Task: estimate the PBE+D3(BJ) result for the (0001) surface plane of InCu$_3$O$_2$ in No. 166 (d$_{slab}$ = 13.1 Å) (remark: doubtful: it includes the strain energy of another functional's geometry).
Answer: surface energy 0.28 J/m2

Task: estimate the PET-OMAD-S+D3(BJ) (machine-learned potential) result for the (110) surface plane of zinc blende aluminum phosphide in No. 216 (d$_{slab}$ = 17.5 Å).
Answer: surface energy 1.31 J/m2